Q: What does PBEsol ΔSCF on r2SCAN+rVV10 geometries give for a Zr atom (in C11H24N3Zr; bonded to 3 N and 5 C, and to O of the surface) of reacted ZrCp(NMe2)3 (turned into C11H24N3Zr (with H from the slab, on O)) on α-cristobalite SiO$_{2}$(101) with 4.9 Q³ silanols/nm² (coverage = 0.61/nm2) (remark: not checked against measurements; other products may be lower; less sure for a transition metal in a compound)?
A: The core-level Zr 3d5/2 binding-energy shift (relative to Zr bonded to 3 N and 5 C in gaseous ZrCp(NMe2)3) is 0.95 eV.

Task: estimate the harmonic transition-state theory on r2SCAN+rVV10//rev-vdW-DF2 result for the elementary step CH$_{2}$NH* → CHNH* + H* on Si-terminated MoSi$_{2}$(10$\bar{1}$1) (hexagonal phase) (remark: the same calculation in rev-vdW-DF2 missed its lab check on barriers).
Answer: log10 of the forward rate coefficient in s⁻¹ at 200 °C 3.6, log10 of the forward rate coefficient in s⁻¹ at 300 °C 5.2, log10 of the forward rate coefficient in s⁻¹ at 400 °C 6.4, log10 of the reverse rate coefficient in s⁻¹ per surface site at 300 °C, for unit coverages of the reacting species 3.7 and log10 of the reactive sticking coefficient at 300 °C 0.0